First-principles data

ZnIr2Si in Cmcm was studied in r2SCAN, where its E_f equals -0.46 eV/atom.